Calculated properties

Within rev-vdW-DF2, the AlH(CH3)2/IrAl(110) adsorption system (Al/Ir-terminated, 3.9 Al/nm² preadsorbed) (in-plane cell area 1.02 nm²) (remark: it may split as it lands) is found to have a shortest adsorbate-surface Al-Al bond length of 2.69 Å, a minimum adsorbate–surface H–Al distance of 1.67 Å, a longest Al–C bond in the adsorbed species of 1.98 Å and a d_Al–H of the adsorbed species of 1.88 Å.